{"formula": "Pb₄Fe₃O₈I", "sg": "P4/mmm", "case": "at 3 GPa", "xc": "AM05", "calculated band gap [eV]": 0.00}
{"formula": "Tl2GeClBr5", "sg": "I4mm", "xc": "PET-OMat-S (machine-learned potential)", "volume [Å³/atom]": 32.1}
{"formula": "KCrS2O8", "sg": "P-3", "xc": "DFT (PBEsol)", "bulk modulus [GPa]": 29}
{"formula": "Pb7Se3Te4", "sg": "R-3m", "case": "+0.8% uniaxial strain along [0001]", "xc": "r2SCAN meta-GGA", "lattice constant a [Å]": 4.501, "lattice constant c [Å]": 77.91, "density [g/cm³]": 8.008, "mean distance to the nearest neighbour [Å]": 3.165, "shortest distance from Se to its first shell of neighbours [Å]": 3.115, "longest distance from Se to its first shell of neighbours [Å]": 3.118}
{"formula": "Pt₃SSe₅", "sg": "P31m", "case": "+1.5% [112̄0] uniaxial strain", "xc": "r2SCAN+D3(BJ)", "lattice constant a [Å]": 6.412, "lattice constant c [Å]": 5.160, "density [g/cm³]": 9.066, "mean distance to the nearest neighbour [Å]": 2.468, "shortest distance from S to its first shell of neighbours [Å]": 2.414, "longest distance from S to its first shell of neighbours [Å]": 2.427}
{"formula": "La2Ir3GaSi4", "sg": "P-4m2", "case": "at 1.5 GPa", "xc": "vdW-DF", "density of states within about 0.2 eV of the Fermi level [states/eV per atom]": 0.638}
{"formula": "Sc₃TiPd₁₂", "sg": "P3̄m1", "xc": "HSE03", "density of states within about 0.4 eV of the Fermi level [states/eV per atom]": 0.452}
{"formula": "LaC₂", "sg": "C2/m", "xc": "PET-OMat-S (machine-learned potential)", "shear modulus (Hill average) [GPa]": 35.58, "Young's modulus (Hill average) [GPa]": 91.67, "Poisson's ratio (Hill average)": 0.288, "longitudinal speed of sound in a polycrystal [km/s]": 4.546, "transverse speed of sound in a polycrystal [km/s]": 2.479, "elastic Debye temperature [K]": 329.6}